First-principles data

[GW (G0W0 from r²SCAN)] La2Sn2O7 (lanthanum stannate) in Fd-3m, uniaxial ε_[110] = +3%, ε⊥ = 0: theoretical electronic band gap = 4.3 eV; vs observed: unstrained La2Sn2O7 (pyrochlore, Fd-3m): band gap = 4.3 eV